{"compound": "TiMoGe", "space_group": "I4/mmm", "method": "r²SCAN-L", "density of states within about 0.2 eV of the Fermi energy [states/eV per atom]": 0.664}